Task: estimate the r2SCAN result for ordered Ge$_{0.75}$Sn$_{0.25}$ [P2$_1$/m, #11].
Answer: volume 25.8 Å³ per atom

Task: estimate the PBEsol result for O3-sodium cobalt oxide [R$\bar{3}$m, #166] (-3% [0001] uniaxial strain) (remark: doubtful).
Answer: static dielectric constant 10.9